Calculated properties

Crystal  Case  Method  Remark  Result
β-Si3N4(0001) with 6.0 NH2 and 6.0 NH per nm²  reaction N-WCl4* + NH3 + NH3 → N-WCl3(NH2)* + NH3·HCl (co-reactant's ligand exchange; following N-H* + WCl5 → N-WCl4* + HCl; the grafted W is bonded to one N of the surface; one surface proton has also moved), 1.50 nm² cell  transition-state theory on HSE06-D3(BJ)//r2SCAN+rVV10  r2SCAN+rVV10 missed its lab check on barriers; the products lie above the transition state  lg(k/s⁻¹), adsorbed state → TS, at 100 °C -2.7; lg(k/s⁻¹), adsorbed state → TS, at 200 °C 0.4; lg(k/s⁻¹), adsorbed state → TS, at 300 °C 2.5; lg(k/s⁻¹), adsorbed state → TS, at 400 °C 3.9
(101) face of α-cristobalite (SiO2) bearing 4.9 single silanols (≡Si–OH) per square nanometre  reaction O-WF5* + glycol → O-WF4(OCH2CH2OH)* + HF (co-reactant's ligand exchange; following O-H* + WF6 → O-WF5* + HF; the grafted W is bonded to one O of the surface), 1.63 nm² cell  transition-state theory on RPBE//r2SCAN+rVV10  r2SCAN+rVV10 missed its lab check on barriers  log10(kf/s⁻¹) at 400 °C starting from the adsorbed pre-reaction complex -0.3
otherwise H-saturated Si(110)  reaction Si2H6(g) → SiH3* + SiH3* (dissociative adsorption) at two top atoms that face each other across a trough (bare Si and bare Si), 1.25 nm² cell  transition-state theory on rev-vdW-DF2//r2SCAN+rVV10  r2SCAN+rVV10 missed its lab check on barriers; a barrierless path may exist  lg(k/s⁻¹), adsorbed state → TS, at 800 °C 9.9
Ge(100)-2×1 with the dangling bond of every dimer atom saturated by one Br  etch step (*Ge)GeBr3 + HBr(g) → *GeH + GeBr4(g) (HBr breaking the last Ge-Ge back bond; once the site has reacted with 2 Br2), 1.28 nm² cell  transition-state theory on RPBE//r2SCAN+rVV10  r2SCAN+rVV10 missed its lab check on barriers; a barrierless path may exist; a higher saddle may lie on the way; includes the strain of a crowded layer; other bonds change too; the saddle covers only a later part of the step  log (base 10) of the forward rate constant in 1/s at 25 °C, with the barrier measured from the start of the path -13.3; log (base 10) of the forward rate constant in 1/s at 250 °C, with the barrier measured from the start of the path -2.9; log (base 10) of the forward rate constant in 1/s at 600 °C, with the barrier measured from the start of the path 2.7
otherwise uncovered (10-10) surface of InN  reaction Al(CH3)3(g) + NH2* → NH(Al(CH3)2)* + CH4(g) (exchange with a surface group; the two bonds swap partners) at a surface In atom, a neighbouring N bears H, 1.61 nm² cell  transition-state theory on HSE06-D3(BJ)//r2SCAN+rVV10  not checked against measurements; the surface rearranged as it relaxed  lg(k/s⁻¹), adsorbed state → TS, at 400 °C 1.7; lg(k/s⁻¹), adsorbed state → TS, at 550 °C 3.8; lg(k/s⁻¹), adsorbed state → TS, at 700 °C 5.2
α-Al2O3(0001) after chlorination, bearing 5.1 terminal Cl and 5.1 bridging OH per nm²  reaction O-H* + AlMe2(OiPr) → O-AlMe(OiPr)* + CH4 (first ligand exchange), 1.37 nm² cell  transition-state theory on rev-vdW-DF2//r2SCAN+rVV10  r2SCAN+rVV10 missed its lab check on barriers  lg(k/s⁻¹), adsorbed state → TS, at 100 °C -3.6; lg(k/s⁻¹), adsorbed state → TS, at 200 °C -0.4; lg(k/s⁻¹), adsorbed state → TS, at 300 °C 1.7; lg(k/s⁻¹), adsorbed state → TS, at 400 °C 3.2
Ge(001) surface with a 2×1 surface unit cell and H termination  reaction H* + H* → H2(g) (recombinative desorption) at neighbouring atoms of two dimers in one row (Ge-H and Si-H), 2.56 nm² cell  transition-state theory on RPBE//r2SCAN+rVV10  r2SCAN+rVV10 missed its lab check on barriers  log10(k/s⁻¹) at 300 °C -1.3; log10(k/s⁻¹) at 400 °C 0.9; log10(k/s⁻¹) at 500 °C 2.6
hydroxylated hexagonal La2O3(0001) at a coverage of 10.0 OH per nm²  reaction O-Zr(C5H5)(NMe2)2* + H2O → O-Zr(C5H5)(NMe2)(OH)* + HNMe2 (co-reactant's ligand exchange; following O-H* + ZrCp(NMe2)3 → O-Zr(C5H5)(NMe2)2* + HNMe2; the grafted Zr is bonded to one O and one OH of the surface), 1.20 nm² cell  transition-state theory on r2SCAN+rVV10  this method missed its lab check on barriers; the barrier may be largely the molecule's release from another site  lg(k/s⁻¹), adsorbed state → TS, at 100 °C 8.8; lg(k/s⁻¹), adsorbed state → TS, at 200 °C 9.8; lg(k/s⁻¹), adsorbed state → TS, at 300 °C 10.4; lg(k/s⁻¹), adsorbed state → TS, at 400 °C 10.9